DFT results

According to DFT-PBEsol, a cobalt atom occupying a palladium lattice site (Co(Pd)) in B2 MnPd (Pm3̄m, cubic) (1 out of 16) has an energy of substitution of 0.85 eV. According to HLE16, a (100)-oriented slab of Cd₂HgTe₃ (t_film ≈ 14 Å, surface ∥ parent {11-20}_hex) has a conduction band minimum below the vacuum level of 4.93 eV. At the DFT (r2SCAN) level, a neutral sulfur antisite on the phosphorus site (S(P)) in a sheet of AlPSiS (supercell of 48 atoms) (remark: doubtful: the cell's symmetry or starting geometry may have kept it from a lower structure) shows an IP of 4.45 eV. At the DFT (r2SCAN) level, Li₆Ac₂AsP₃ (Cm, monoclinic) shows a B0 of 54 GPa.